At the r2SCAN+D3(BJ)-ATM level, GeSSe (space group #156) shows a mean electron effective mass of 0.39 electron masses.
At the GFN1-xTB (tight binding) level, Mo4Se7Te (space group #8) shows a mean electron effective mass of 0.84 electron masses.
At the r2SCAN level, LaCuSTe (space group P21/c) (-0.75% biaxial strain in the (010) plane) shows a mean electron effective mass of 0.38 electron masses.
At the GFN1-xTB (tight binding) level, WMo3S8 (space group Pmm2) (remark: doubtful: it relaxed to a cell whose proportions differ from the given one's by over 8%) shows a mean electron effective mass of 0.83 electron masses.
According to PBEsol, Ag3Cu5O4 (space group #8) ([001] axis strained uniaxially by -0.8%) (remark: doubtful: the k-points may have missed a band edge, or a crossing of bands) has a mean electron effective mass of 1.00 electron masses.
At the LDA level, Sb2Te3 (space group #62) shows a mean electron effective mass of 0.20 electron masses.
According to PBE+D4, CdZn7Te8 (space group R3m) (+2% biaxial strain in the (0001) plane, other dimensions held) has a mean electron effective mass of 0.07 electron masses.
At the PBEsol level, InBAl4N6 (space group #156) shows a mean electron effective mass of 0.42 electron masses.
According to PBEsol, TaNbO5 (space group #12) (uniaxial ε_[010] = -3.6%, ε_⊥ = 0) has a mean electron effective mass of 0.71 electron masses.
According to PBEsol, Sc4InN5 (space group #166) (biaxially strained by +3% in the (0001) plane) has a mean electron effective mass of 0.39 electron masses.
According to PBE, InAlN2 (space group #156) has a mean electron effective mass of 0.12 electron masses.
According to PBE+D3(BJ), SnGeSi2O8 (space group C2) (-1.6% uniaxial strain along [100]) has a mean electron effective mass of 0.56 electron masses.
At the WC level, ZrSi2O6 (space group #5) ([100] axis strained uniaxially by +2%) shows a mean electron effective mass of 0.69 electron masses.
At the PBEsol level, elpasolite Cs2LiYCl6 (space group Fm-3m) (+2% uniaxial strain along [110]) shows a mean electron effective mass of 1.26 electron masses.
At the GLLB-SC level, rhombohedral BiAlO3 (space group #161) shows a mean electron effective mass of 0.43 electron masses.
At the r2SCAN level, PbZrO2Se (space group P4/mmm) (at 20 GPa) (remark: doubtful: the cells may differ in a second way, such as a distortion that only some of them made, so their differences needn't come from the stated change) shows a mean electron effective mass of 0.20 electron masses.
According to GLLB-SC, Y2AlN3 (space group #164) (under an applied pressure of 8 GPa) has a mean electron effective mass of 0.34 electron masses.
When unstrained SiC (α, wurtzite, P63mc) is measured, the electron mass is 0.6 m_e. At the r2SCAN+rVV10 level, SiC (space group #187) (biaxially strained by +3.6% in the (0001) plane) shows a mean electron effective mass of 0.39 electron masses.
At the rev-vdW-DF2 level, Pb5MgS4Se2 (space group Amm2) (remark: doubtful) shows a mean electron effective mass of 0.53 electron masses.
According to PBE+D3(BJ), α-Bi2SeO5 (space group Aem2) (+1.5% uniaxial strain along [001], other dimensions held) has a mean electron effective mass of 0.61 electron masses.
According to r2SCAN, HfTiO4 (space group #26) ((100) plane strained biaxially by +1.5%, remaining dimensions unchanged) has a mean electron effective mass of 1.36 electron masses.
According to PBE, CaZn3O4 (space group #6) has a mean electron effective mass of 0.22 electron masses.
According to GLLB-SC, Sn4SSe3 (space group #6) has a mean electron effective mass of 0.24 electron masses.
According to LDA, SnCdO2 (space group #99) (under an applied pressure of 1.5 GPa) has a mean electron effective mass of 0.34 electron masses.
At the PBE level, Pb2BiVO6 (space group #38) shows a mean electron effective mass of 0.75 electron masses.
According to PBE, YSc6InN8 (space group #12) ([001] axis strained uniaxially by +1.6%) has a mean electron effective mass of 0.28 electron masses.
At the PBEsol level, ScNbO4 (space group #65) (+2.25% [001]/[100] shear strain) shows a mean electron effective mass of 0.82 electron masses.
At the r2SCAN level, an isolated sheet of In6Se5S shows a mean electron effective mass of 0.21 electron masses.
According to PBE, In2Al3As5 (space group #160) ((0001) plane strained biaxially by +3%, remaining dimensions unchanged) has a mean electron effective mass of 0.05 electron masses.
According to PBEsol, SnGeTi2O8 (space group #47) (uniaxial ε_[001] = +1.6%, ε_⊥ = 0) has a mean electron effective mass of 0.50 electron masses.
At the LDA level, CaZn2N2 (space group P-3m1) shows a mean electron effective mass of 0.10 electron masses.
According to PBE, NaLaHf2S6 (space group Amm2) has a mean electron effective mass of 0.39 electron masses.